DFT results

strontium tungstate (SrWO4) (space group C2/c, #15), Pt_W center, 1 in 4
functional: r2SCAN+rVV10
substitutional energy: 10.97 eV

Cu2NiSiO5 (space group C2/m, #12)
functional: PET-OMat-S (machine-learned potential)
bulk modulus: 115 GPa

ordered CdSn0.5Si0.5P2 (space group I-4, #82)
functional: DFT-PBEsol
atomic volume: 22.9 A^3/atom

beta-Ge3N4 (space group P63/m), Fe substituting for Ge, 1 in 18
functional: CAM-B3LYP
remark: doubtful
computed largest energy gap near the Fermi level: 3.983 eV

BaAg2(11-20) surface (space group P6/mmm, #191), 7.2 Å film
functional: HSE12
remark: doubtful: it includes the strain energy of another functional's geometry
specific surface energy: 0.57 J m⁻²

Ag2HgSiS4 (space group I-42m, #121)
functional: DFT-PBEsol
formation energy per atom: -0.35 eV atom⁻¹

BaSrBi2NiTe2O12 (space group R3)
functional: DFT-PBEsol
formation energy per atom: -1.61 eV atom⁻¹

Mn2CoZn(1 1 0) surface (space group P4mm, #99), 4.0 Å film
functional: v2-sregTM
net magnetization: 2.10 Bohr magnetons per atom